Simulation summary

| Formula | Symmetry | System | Method | Result |
|---|---|---|---|---|
| ordered W0.8Mo0.2 | I4/m | - | HISS | density of electronic states g(E) within roughly 0.2 eV on either side of the Fermi level 0.291 states/eV per atom |
| Y2IrSi2 | P4/mbm | (100) facet, slab thickness = 6.4 Å | r²SCAN+SOC | density of electronic states g(E) within roughly 0.2 eV on either side of the Fermi level 0.783 states/eV per atom |
| L12 PtNi3 | - | - | GGA-PBEsol | density of electronic states g(E) within roughly 0.4 eV on either side of the Fermi level 1.506 states/eV per atom; max. atomic spin moment ms 0.709 μ_B |
| ordered GeSe0.5Te0.5 | Pmc21 | - | GW (G0W0@r²SCAN) | theoretical band gap Eg 0.9 eV |
| TaPt4Zn3 | P4/mmm | - | PET-MAD-S 1.6 (machine-learned potential) | polycrystalline shear modulus in the Voigt-Reuss-Hill approximation 67.52 GPa; Hill-averaged Young's modulus 179.6 GPa; elastic modulus C11 262.2 GPa; elastic modulus C12 116.0 GPa; elastic modulus C13 157.4 GPa; elastic modulus C33 201.6 GPa |
| La2PdAl2 | C2/m | - | GGA-PBEsol | E_f -0.6 eV/atom |
| Sc2PtPdGa4 | Amm2 | - | r2SCAN meta-GGA | E_f -0.9 eV/atom |
| MgTi2Co3 | P4/mmm | - | rVV10 | mean atomic volume 14 A^3/atom |
| ScPtZn | Cmcm | neutral B in an interstitial position, 36-atom supercell, referenced to the pure elements | r²SCAN+D3(BJ)-ATM | defect formation enthalpy ΔHf 1.5 eV |
| RhPt2Ga2 | P-3m1 | (10-10) facet, slab thickness = 10.7 Å | r²SCAN+SOC | density of electronic states g(E) within roughly 0.2 eV on either side of the Fermi level 0.293 states/eV per atom |
| GaAlB2P4 | Cm | (010) facet, slab thickness = 7.0 Å | PET-OMat-S (machine-learned potential) | surface energy per unit area 0.9 J/m² |
| In7GaP3As5 | P1 | - | r2SCAN meta-GGA | theoretical largest gap near EF 0.449 eV; theoretical energy gap between occupied and unoccupied states 0.449 eV |
| Ag6SnBi | P4/mmm | - | r2SCAN meta-GGA | cell parameter a 4.327 Å; c lattice constant 8.383 Å; density ρ 10.31 g cm⁻³; nearest-neighbor distance averaged over all atoms 2.981 Å; mean nearest-neighbour (NN) distance of bismuth for a coordination number of 12 3.068 Å |
| YInSe3 | P21/m | (100) facet, slab thickness = 13.9 Å | HSE06 hybrid DFT | IP 6.2 eV |
| ZnO2 | Pa-3 | Cu substituting for Zn, 1 in 16 | GGA-PBEsol | net μ_spin per cell 1 μ_B; max. atomic spin moment ms 0.527 μ_B |
| Ru3Sn7 | Im-3m | Cd on the Sn site (4-fold site), 1 of 28 replaced | r2SCAN meta-GGA | cell parameter a 9.405 Å; ⟨dNN⟩ (dopant site, 4-fold coordination) 2.820 Å; relative change in mean atomic volume -0.001 % |